DFT results

| Compound | Space group | Method | Result |
|---|---|---|---|
| Fe6O7F5 | C2, no. 5 | r2SCAN+U | spontaneous magnetization 0.059 T |
| potassium copper cobalt fluoride (K3Cu2CoF9) | P4/mmm, no. 123 | r2SCAN+U | spontaneous magnetization 0.059 T; spin polarization of the density of states at the Fermi level 100 % |
| C-type CrP3O9 | - | r2SCAN+U | spontaneous magnetization 0.23 T |
| rubidium potassium uranium oxide (Rb4KU3O12) | Im-3m, no. 229 | DFT-r2SCAN | spontaneous magnetization 0.034 T; spin polarization of the density of states at the Fermi level -95 % |